Simulation summary

## oxidative attack of Br$_{2}$ on the Al–N bond of the Al(OH)$_{2}$(H$_{2}$O)–NH$_{2}$ cluster model of AlN in water, with 3 extra water molecules treated explicitly, 1 mol L⁻¹ etchant, oxidation via a multistep mechanism
ωB97M-V/SMD//B3LYP-D4 results
remark: this method missed its lab check; a structure keeps a stray imaginary mode; includes the metal's uptake of water; the metal may hold too few waters
electronic energy of the third transition state relative to the separated reactants (Al-N breaks): -33.7 kJ/mol

## oxidative attack of H$_{2}$SO$_{5}$ on the Si–Ge bond of the SiH(GeH$_{3}$)(OH)–GeH$_{3}$ cluster model of SiGe in water, nonconcerted oxidation, 3 additional explicit H₂O, 1 M preformed etchant complex
ωB97M-V/SMD//B3LYP-D4 results
remark: this method missed its lab check; probably too high, as this functional overestimates saddles with a long O-O bond
electronic energy of the third transition state relative to the separated reactants (Si-O forms, Ge-O forms, Si-Ge breaks, O-O breaks and H transfer): 44.1 kJ/mol